Q: What does harmonic transition-state theory on RPBE//rev-vdW-DF2 give for scission of a ring bond in cyclo[C(C)CCHC(CC)CHCH]*, yielding CCHC(CC)CHCHCC*, on Ru(0001)?
A: The base-10 logarithm of the forward reaction rate constant in s⁻¹ at 200 °C is 4.9, the base-10 logarithm of the forward reaction rate constant in s⁻¹ at 300 °C is 6.5, the base-10 logarithm of the forward reaction rate constant in s⁻¹ at 400 °C is 7.5 and the log10(k_rev/s⁻¹) at 300 °C is 4.7.

Q: What does harmonic transition-state theory on RPBE//rev-vdW-DF2 give for COOH* dissociation into CO* and OH* on Mo(111)?
A: The base-10 logarithm of the forward reaction rate constant in s⁻¹ at 200 °C is 11.9, the base-10 logarithm of the forward reaction rate constant in s⁻¹ at 300 °C is 12.2, the base-10 logarithm of the forward reaction rate constant in s⁻¹ at 400 °C is 12.4 and the log10 of the reverse reaction rate per site in s⁻¹ at unit coverages and 300 °C is 3.1.